Calculated properties

1. SiN2 [Pa-3], +2.4% equibiaxial strain in (001): GFN1-xTB (tight binding) (remark: doubtful) direction-averaged hole mass m_h (harmonic mean) 1.197 m0
2. C34H16 [P21/c], -2.25% biaxial strain in the (001) plane: PBEsol+D3(BJ) direction-averaged hole mass m_h (harmonic mean) 2.866 m0
3. Zn3HgMgTe5 [Imm2]: DFT-r2SCAN direction-averaged hole mass m_h (harmonic mean) 0.254 m0
4. Cd2Mg4S5Se [P3m1]: DFT-r2SCAN direction-averaged hole mass m_h (harmonic mean) 0.507 m0